Computed values

ZrBi₂PbO₆ (R3) | hybrid DFT (HSE06) | calculated band gap Eg: 3.37 eV
Fe₅Zr (F4̄3m) | MACE-MPA-0 (machine-learned potential) | V/N: 13.5 A^3/atom
Ga₂AlAg₃Se₆ (C2) | DFT (PBEsol) | formation energy from the elements: -0.43 eV atom⁻¹
ZnTiZr₂ (P4₂/mmc) | PET-MAD-S 1.6 (machine-learned potential) | minimum optical phonon frequency ω_min at the Γ point (imaginary modes negative): 91.33 cm-1